DFT results

Crystal, Space group, Method, Calculated band gap E_g [eV], lab value
Pb6S5Se, P-3m1, DFT (r2SCAN), 0.74, -
wurtzite silicon carbide, -, GW (G0W0@PBE), 3.14, band gap = 3.2 eV (2H)